Calculated properties

Within r2SCAN+rVV10, the reaction Hf-O + NH3 → Hf-NH2 + H-O of one molecule with one Hf-O bond in amorphous La2Hf2O7 (at one 2.03 Å bond picked for a low transition state, with the attacked Hf bonded to 6 O, and the leaving O to 1 Hf and 3 La at angles of 87°, 95° and 96° to the bond, before the molecule comes) (remark: a learned potential made the glass) is found to have an atoms-in-molecules (AIM) charge on the Hf undergoing attack of 2.57 e and an AIM charge on the departing oxygen atom of -1.36 e.